Calculated properties

GeSiO4 (P321), at 6 GPa by vdW-DF-cx -> hole effective mass mh* harmonically averaged over directions 1.944 mₑ
LiTaO3 (C2/c), -3% biaxial strain in the (100) plane, other dimensions held by DFT (PBE) (remark: doubtful) -> hole effective mass mh* harmonically averaged over directions 2.101 mₑ